third intermediate in the aqueous cleavage of the Si-N bond of SiF3-NHSi(OH)3 (a cluster model of silicon nitride) by F⁻, 3 further explicit waters, etchant at 1 mol/L, associative path; at this point: adduct by ωB97M-V/SMD//B3LYP-D4 -> Wiberg index of the scissile Si–N bond to the leaving group 0.41, IAO charge on the central Si atom 1.96 e, IAO-derived partial atomic charge on the N being displaced -0.97 e, WBI(Si–O, new bond) 0.54
first transition state in the aqueous cleavage of the Si-N bond of Si(CH2SiH3)(OH)2-NHSiH3 (a cluster model of SiCN) by HF with H3PO4, 3 further explicit waters, etchant at 1 mol/L, its parts already together, associative path; at this point: Si-F forms and H transfer by ωB97M-V/SMD//B3LYP-D4 -> Wiberg index of the scissile Si–N bond to the leaving group 0.48, IAO charge on the central Si atom 1.77 e, IAO-derived partial atomic charge on the N being displaced -0.94 e, Wiberg bond order of the Si–F bond being formed 0.17
TS3 structure on the aqueous-phase pathway for Si–N scission of SiF3-NHCH3 (a molecular model of SiCN) by the OH⁻ anion, 3 further explicit waters, etchant at 1 mol/L, associative path; at this point: 3 H transfers by ωB97M-V/SMD//B3LYP-D4 -> Wiberg index of the scissile Si–N bond to the leaving group 0.52, IAO charge on the central Si atom 1.99 e, IAO-derived partial atomic charge on the N being displaced -0.67 e
first transition state of the Si-N bond-breaking wet-etch reaction of Si(NH2)(OH)2-N(SiH3)2 (SiN_x cluster model) with aqueous H2PO4⁻, 3 further explicit waters, etchant at 1 mol/L, associative path; at this point: Si-O forms by ωB97M-V/SMD//B3LYP-D4 -> Wiberg index of the scissile Si–N bond to the leaving group 0.74, IAO charge on the central Si atom 1.84 e, IAO-derived partial atomic charge on the N being displaced -1.34 e, Wiberg bond order of the Si–O bond being formed 0.14
sixth transition state in the aqueous cleavage of the Si-N bond of Si(OSiH3)2(NH2)-NHSiH3 (a cluster model of silicon oxynitride) by HF with H3PO4, 3 further explicit waters, etchant at 1 mol/L, its parts already together, associative path; at this point: H transfer by ωB97M-V/SMD//B3LYP-D4 -> Wiberg index of the scissile Si–N bond to the leaving group 0.45, IAO charge on the central Si atom 1.81 e, IAO-derived partial atomic charge on the N being displaced -0.92 e
the first transition state in the aqueous cleavage of the Si-N bond of Si(NH2)2(OH)-N(SiH3)2 (a cluster model of silicon nitride) by H3PO4 with H3O⁺, 3 further explicit waters, etchant at 1 mol/L, its parts already together, associative path; at this point: Si-O forms by ωB97M-V/SMD//B3LYP-D4 -> Wiberg index of the scissile Si–N bond to the leaving group 0.75, IAO charge on the central Si atom 1.77 e, IAO-derived partial atomic charge on the N being displaced -1.33 e, Wiberg bond order of the Si–O bond being formed 0.20
first transition state in the aqueous cleavage of the Si-N bond of SiCl(OH)2-NHSiH3 (a cluster model of nitride with leftover Cl) by HF with HCl, 3 further explicit waters, etchant at 1 mol/L, its parts already together, associative path; at this point: Si-F forms by ωB97M-V/SMD//B3LYP-D4 -> Wiberg index of the scissile Si–N bond to the leaving group 0.57, IAO charge on the central Si atom 1.75 e, IAO-derived partial atomic charge on the N being displaced -0.97 e, Wiberg bond order of the Si–F bond being formed 0.16
first transition state in the aqueous cleavage of the Si-N bond of Si(NH2)2(OH)-NHSiH3 (a cluster model of silicon nitride) by water, 1 further explicit water, in pure water, associative path; at this point: Si-O forms and 2 H transfers by ωB97M-V/SMD//B3LYP-D4 -> Wiberg index of the scissile Si–N bond to the leaving group 0.73, IAO charge on the central Si atom 1.75 e, IAO-derived partial atomic charge on the N being displaced -1.20 e, Wiberg bond order of the Si–O bond being formed 0.30